Computed values

With r2SCAN+rVV10, we obtain for monoclinic GaAlO3 (C2/m) a magnetization M of 0.00 μB per atom.